{"compound": "KGaSb4", "space_group": "Pnma", "method": "Boltzmann equation in r2SCAN+rVV10", "ratio of coherence conductivity κc to total lattice thermal conductivity κL at room temperature (BTE with the r2SCAN functional) [%]": 5.00, "lattice thermal conductivity anisotropy ratio κ_max/κ_min at room temperature (BTE, r2SCAN)": 4.58, "lowest principal lattice thermal conductivity at room temperature from the phonon Boltzmann equation with r2SCAN force constants [W/(m·K)]": 0.73, "mean phonon Γ/ω at room temperature (r2SCAN BTE) [%]": 1.50, "orientation-averaged phonon thermal conductivity at room temperature from r²SCAN Boltzmann transport calculations [W/(m·K)]": 1.63}
{"compound": "B3 MgTe", "method": "Boltzmann equation in r2SCAN", "ratio of coherence conductivity κc to total lattice thermal conductivity κL at room temperature (BTE with the r2SCAN functional) [%]": 0.64, "lattice thermal conductivity anisotropy ratio κ_max/κ_min at room temperature (BTE, r2SCAN)": 1.00, "r2SCAN phonon thermal conductivity κph in the direction of poorest heat conduction at room temperature [W/(m·K)]": 18.1, "mean phonon Γ/ω at room temperature (r2SCAN BTE) [%]": 0.78, "orientation-averaged phonon thermal conductivity at room temperature from r²SCAN Boltzmann transport calculations [W/(m·K)]": 18.13}